DFT results

Calculations on YB₆ (yttrium boride) (Pm-3m) with r²SCAN yield a bandwidth of hyperbolic dispersion of 0.00 eV, a lowest plasma energy ħω_p over all polarisations of 5.88 eV and a plasmonic quality factor −ε1/ε2 at 532 nm of 0.00.

With HSE06, we obtain for CaMg₃GeN₄ (Cm) a formation energy of -0.7 eV atom⁻¹.

Calculations on Na₂ZnTe₂ (sodium zinc telluride) (Ibam) with PET-MAD, harmonic (on a structure that the potential relaxed and DFT didn't) yield a lowest zone-center optical phonon frequency (MLIP, imaginary shown as negative) of 57 1/cm, a ML-potential frequency of the top Gamma-point phonon excluding the LO shift of 194 1/cm, a MLIP-predicted frequency of the softest cell-doubling mode (negative for an unstable mode) of 24 1/cm, a most negative phonon frequency (MLIP, 0 if no imaginary modes) of 0 1/cm, a phonon ω_max (MLIP) of 205 1/cm and a ⟨ωph⟩ (ML potential) of 110 1/cm.

With r²SCAN, we obtain for BaTlSn4 (P6/mmm) a bulk resistivity at room temperature of 33 uOhm cm.

With r²SCAN, we obtain for Be₂PdS₃ (beryllium palladium sulfide) (P-4m2) (temperature: 300) a largest eigenvalue of κ_lat (r2SCAN, phonon BTE, T = 300 K) of 52.40 W/m-K, a smallest principal value of the lattice thermal conductivity tensor at 300 K calculated with the r²SCAN functional of 11.20 W/m-K, a ratio of the largest to the smallest principal lattice thermal conductivity at 300 K calculated with r2SCAN of 4.7, a directionally averaged lattice thermal conductivity κl at 300 K for a monoisotopic composition (Peierls–Boltzmann equation, r2SCAN) of 42.04 W/m-K, a mean phonon Γ/ω (r2SCAN, 300 K) of 0.4 % and a Wigner coherence term as a fraction of the total lattice thermal conductivity at 300 K (r2SCAN, Boltzmann transport) of 0.0 %.

Calculations on Pt4CuBi4 (P-6m2) with r2SCAN+rVV10 yield a formation energy of -0.1 eV atom⁻¹.

With r2SCAN+rVV10, we obtain for In₂Te₂Se (R3m) a formation energy of -0.5 eV atom⁻¹.

With DD-r2SCANH with spin-orbit coupling, we obtain for NbON (I41md) a bandgap difference (lowest direct − fundamental, DD-r2SCANH) of 0.39 eV.